Ca2Th3Hf5N10 (C2/m), no spin by r2SCAN -> crystal density 11.00 g/cc, cohesive energy 6.88 eV per atom, DOS at the Fermi level 0.255 per eV per atom
Hf2GeSi3 (I-4m2) by r2SCAN -> modulus of rigidity (G) 92 GPa, modulus of elasticity in tension 225 GPa